Calculated properties

- Mg₂TaPd₉ in P4/mmm: r²SCAN colour parameter L* 85, colour parameter a* -4, b* 6, C*_ab 7
- Mg6IrPt5 in P2/m: r²SCAN colour parameter L* 84, colour parameter a* 1, b* 3, C*_ab 3
- Mg₃IrAl₃Ge₂ in P6̄2m: r²SCAN colour parameter L* 77, colour parameter a* -6, b* 4, C*_ab 7
- cubic Laves phase ScCo₂: r²SCAN colour parameter L* 81, colour parameter a* 2, b* -1, C*_ab 2
- Y₂Pt₉Ge in P4/mmm: r²SCAN colour parameter L* 79, colour parameter a* 0.00, b* -4, C*_ab 4
- Sr₂SnAs₂ in P4/mbm: r2SCAN+rVV10 colour parameter L* 69, colour parameter a* -2, b* -3, C*_ab 4
- CaYbZn₄ in Imm2: r²SCAN colour parameter L* 86, colour parameter a* -2, b* 4, C*_ab 5
- TiVCr in Imma: r²SCAN colour parameter L* 84, colour parameter a* 2, b* 3, C*_ab 3
- Ti₃Co₄In in P4/mmm: r²SCAN colour parameter L* 79, colour parameter a* 1, b* -1, C*_ab 2
- SrAu₄Sn in C2/m: r²SCAN colour parameter L* 85, colour parameter a* -2, b* 11, C*_ab 11
- Ta2SiH in I4/mcm: r²SCAN colour parameter L* 76, colour parameter a* -1, b* 0.00, C*_ab 1
- Sr₂Pd₄As₃P in P4̄m2: r²SCAN colour parameter L* 78, colour parameter a* -1, b* 27, C*_ab 27